Computed values

O at an interstitial site in low-density amorphous InGaZnO₄, ρ = 5.53 g cm⁻³, charge -1, with O bonded to Zn at 1.93 Å, Zn at 1.99 Å, In at 2.22 Å, In at 2.25 Å; DFT-r2SCAN (remark: a learned potential made the glass); net atomic charge of that O from Bader analysis -1.15 e